First-principles data

Formula	Symmetry	Case	observed	Theory	Remark	Result
B8 barium oxide	-	-	BaO (Fm-3m): band gap 4.2 eV (single crystal)	DD-RSH-CAM with spin-orbit coupling	-	computed band gap 4.93 eV
G-type praseodymium disilicate	-	-	-	HSE06	4f levels left out	computed least direct gap 6.93 eV
Sn15GeS32	R-3m	-	-	r2SCANh	-	computed band gap 1.99 eV
Ba3In2O5Cl2	I4/mmm	-	-	r2SCAN	-	magnetic moment 0.00 μB per atom
orthorhombic ZrGeTe₃	Pnma	Va_Ge (q = 0) defect, Ge-rich limit	-	r2SCAN+rVV10	-	formation energy 0.87 eV
LiCaGaF6	P-31c	(10-10) surface	-	r2SCAN+rVV10	about 0.5 eV more on a face of like energy	semilocal electron affinity 2.11 eV; semilocal ionisation energy 9.78 eV
hexagonal Lu₄InN₃	P6₃/mmc	(101̄2) facet	-	r2SCAN	-	surface energy 1.59 J/m²
Ag2Al2TeSe3	C2	(11-1) surface	-	r2SCAN	-	surface energy 0.37 J/m²
tetragonal Sr₂CoO₄	I4/mmm	-	-	r2SCAN	-	density 5.54 g/cm³; energy above competing phases 18 meV/atom; cohesive energy 5.11 eV/atom; states at Fermi level 0.29 per eV per atom
hexagonal Zr₅CuBi₃	P6₃/mcm	(101̄0) facet	-	RPBE	-	adsorption energy of H by RPBE -0.91 eV; adsorption energy of OH by RPBE -1.805 eV; adsorption energy of H less that of OH by RPBE 0.89 eV
trigonal ordered Zr₀.₅Ti₂.₅N	P3m1	-	-	r2SCAN	-	formation energy -0.96 eV per atom
K2Nb3F9	C2/m	-	-	HSE06	-	computed least direct gap 2.23 eV
tetragonal PbSnTe₂	P4/mmm	Nᵢ defect	-	the study of a defect (r2SCAN+rVV10, against HSE06's band edges)	-	defect's formation energy in mid-gap, under the growth that favours it 2.38 eV; interstitial's formation energy in mid-gap, from its element 1.35 eV
triclinic Ag₈InGa₇Se₈S₈	P1	(12̄1) facet	-	r2SCAN	-	surface energy 0.39 J/m²
HoY3Fe4Ge8O28	P1	interstitial C	-	r2SCAN+U	4f moments left out	volume that one added C atom takes up 43.6 Å³; change of the cell's net moment with one C atom added 0.00 μB
tetragonal AgCd₂AlTe₄	I4̄2m	(110) facet	-	HSE06, as a correction to r2SCAN+rVV10	-	ionisation energy by HSE06 5.73 eV; electron affinity by HSE06 3.91 eV
monoclinic Y₂Fe₂B₂C	C2/m	-	-	r2SCAN	-	largest atomic moment 0.63 μB; magnetisation 0.00 T; size of the spin polarisation at Fermi level 0.00 %; lead of parallel spins over the best other order -7 meV per magnetic atom
tetragonal Ag₄Si	I4/m	-	-	r2SCAN	-	formation energy 0.17 eV per atom
monoclinic CdAlSbS	Cc	-	-	the study of doping limits (r2SCAN+rVV10, against HSE06's band edges)	-	p-type doping limit above the valence-band top 0.40 eV; n-type doping limit below the conduction-band bottom 0.41 eV
orthorhombic Cu₅Au₃	Cmmm	(221) facet	-	RPBE	-	surface energy 0.83 J/m²
rhombohedral HfFe₃Co₈Ga₄	R3̄m	-	-	r2SCAN	-	density 9.53 g/cm³; energy above competing phases 34 meV/atom; cohesive energy 4.62 eV/atom; states at Fermi level 0.41 per eV per atom
tetragonal tungsten digermanide	I4/mmm	-	-	r2SCAN	-	surface energy of the lowest termination of the easiest face 1.49 J/m²; work function of the lowest termination of the easiest face 4.76 eV
cubic Sc₁₆Cu₃₂Ga₁₅N	Im3̄m	-	-	PBEsol	-	bulk modulus 119 GPa
orthorhombic chromium oxybromide	Pmmn	-	-	HSE06	-	computed band gap 2.78 eV